r2SCAN+rVV10 predicts that SrYSb [P4/nmm, no. 129] has a shear modulus of 27 GPa and a Young's modulus of 67 GPa. r2SCAN+rVV10 predicts that ordered SnTe₀.₂₅S₀.₇₅ [R3, no. 146] has a density of 5.06 g/cm³, an energy above competing phases of 72 meV/atom and a cohesive energy of 3.59 eV/atom. r2SCAN gives YAg [Pm-3m] a shear modulus of 30 GPa and a Young's modulus of 80 GPa. r2SCAN+U+rVV10 predicts that the Cu₁₄MgO₁₆ (101) surface [P1̄, no. 2] has a surface energy of 1.0 J/m².